DFT results

## ZrHfC in No. 31
optB86b-vdW results
DOS within ~0.2 eV of E_F: 0.679 states/eV per atom

## Pt3Zr2Ca in No. 123
SCAN results
DOS within ~0.2 eV of E_F: 0.607 states/eV per atom

## Ag2RbH3 in No. 71, on the lattice of RbNa2H3
PBEsol results
DOS within ~0.2 eV of E_F: 0.145 states/eV per atom

## CoLuBN in No. 129, on the lattice of YCoBN
HSE06 results
DOS within ~0.2 eV of E_F: 0.101 states/eV per atom

## Nb2Ge3 in No. 139
LDA results
DOS within ~0.2 eV of E_F: 0.515 states/eV per atom

## Zr2HgN in Cmcm
rev-vdW-DF2 results
DOS within ~0.2 eV of E_F: 0.536 states/eV per atom

## W2HfSiC4 in No. 156
HSE06 results
DOS within ~0.2 eV of E_F: 0.166 states/eV per atom

## MoVTi2N2 in No. 44
PBEsol results
DOS within ~0.2 eV of E_F: 0.740 states/eV per atom
isotropic shear modulus μ (Hill approximation): 99.07 GPa
VRH Young's modulus: 257.2 GPa
Poisson's ratio ν_H in the Hill approximation: 0.298
speed of sound (longitudinal, polycrystalline): 7.331 km s⁻¹
aggregate shear-wave velocity V_S: 3.931 km s⁻¹

## Co2NiSiGe in No. 187, at 12 GPa
HSE06 results
DOS within ~0.2 eV of E_F: 0.391 states/eV per atom

## WAg2Cu in P4/mmm
PBEsol results
remark: doubtful
DOS within ~0.2 eV of E_F: 0.585 states/eV per atom
mean carrier speed at the Fermi energy: 4.439 10⁵ m/s
direction-averaged ω_p: 5.976 eV
ab-plane unscreened plasma frequency: 6.644 eV

## InAg5 in No. 189
SG4 results
DOS within ~0.2 eV of E_F: 0.280 states/eV per atom

## AgPt3Ca2 in No. 166
optB86b-vdW results
DOS within ~0.2 eV of E_F: 0.560 states/eV per atom

## AlCuMo3Nb3 in No. 146
WC results
DOS within ~0.2 eV of E_F: 1.104 states/eV per atom

## Al4Pt in No. 139
WC results
DOS within ~0.2 eV of E_F: 0.344 states/eV per atom

## RuMo2 in No. 123
r2SCAN results
DOS within ~0.2 eV of E_F: 1.255 states/eV per atom
direction-averaged ω_p: 5.671 eV
ab-plane unscreened plasma frequency: 5.618 eV
ħω_p,c: 5.776 eV
orientationally averaged ρλ figure of merit: 6.730 10⁻¹⁶ Ω m²
basal-plane resistivity scaling figure of merit (ρ_0λ): 6.662 10⁻¹⁶ Ω m²

## Pd4TaW in No. 123
WC results
DOS within ~0.2 eV of E_F: 0.728 states/eV per atom

## Zn2Ag2Sr in No. 139
PBEsol results
DOS within ~0.2 eV of E_F: 0.448 states/eV per atom

## HfCo2Si2 in No. 139, -0.75% biaxial strain in the (100) plane
PBEsol results
DOS within ~0.2 eV of E_F: 0.513 states/eV per atom
elastic strain energy: 1.735 meV atom⁻¹
average of the two in-plane principal stresses (tension taken as positive): -2.808 GPa

## SrNiBr6 in R-3m
vdW-DF2 results
DOS within ~0.2 eV of E_F: 0.441 states/eV per atom

## PtMo in No. 51, -2.4% biaxial strain in the (010) plane
PBEsol results
DOS within ~0.2 eV of E_F: 0.771 states/eV per atom
mean carrier speed at the Fermi energy: 3.485 10⁵ m/s
elastic strain energy: 34.43 meV atom⁻¹
average of the two in-plane principal stresses (tension taken as positive): -15.25 GPa

## ZnCuSr2 in No. 160, +2.4% uniaxial strain along [11-20]
HSEsol results
DOS within ~0.2 eV of E_F: 0.584 states/eV per atom
mean carrier speed at the Fermi energy: 5.829 10⁵ m/s

## AgAuSn2 in P4/mmm
SCAN+rVV10 results
DOS within ~0.2 eV of E_F: 0.406 states/eV per atom

## Ru7Mo in No. 42
TM results
DOS within ~0.2 eV of E_F: 0.779 states/eV per atom

## beta-Ni4Mo
HSE06 results
DOS within ~0.2 eV of E_F: 0.616 states/eV per atom

## NbTiPb2O6 in No. 123
r2SCAN results
DOS within ~0.2 eV of E_F: 0.240 states/eV per atom

## Ir2VNb in No. 123
TM results
DOS within ~0.2 eV of E_F: 0.860 states/eV per atom
mean carrier speed at the Fermi energy: 4.190 10⁵ m/s

## In3Cu2La in No. 191
optB86b-vdW results
DOS within ~0.2 eV of E_F: 0.396 states/eV per atom

## MoZrSe3Te in No. 156
rSCAN results
DOS within ~0.2 eV of E_F: 0.343 states/eV per atom

## IrGe2 in No. 58
LDA results
DOS within ~0.2 eV of E_F: 0.388 states/eV per atom

## IrMn3Sc2 in No. 166
mBEEF results
DOS within ~0.2 eV of E_F: 0.706 states/eV per atom
spin polarisation near the Fermi level: 2.97 %
highest spin moment of any atom: 1.698 μB

## GaCaP in No. 129
HSE06 results
DOS within ~0.2 eV of E_F: 0.151 states/eV per atom

## ZrMo2N in No. 65, on the lattice of Hf2ZrN
HISS results
DOS within ~0.2 eV of E_F: 0.754 states/eV per atom
mean carrier speed at the Fermi energy: 3.307 10⁵ m/s